crystal; space group; functional; lowest q = 0 optical phonon frequency ν_opt (minus sign if imaginary) [1/cm]
TiVSi2; No. 65; PET-OMat-S (machine-learned potential); 24.34
GaAl2AsSb2; No. 156; PET-OMat-S (machine-learned potential); 44.52